{"compound": "BaCaBiBr", "space_group": "#166", "method": "r²SCAN+rVV10", "conduction-band effective mass [m_e]": 0.75}
{"compound": "Na4Hf2Ge3O12", "space_group": "R-3c", "method": "r²SCAN", "conduction-band effective mass [m_e]": 0.47}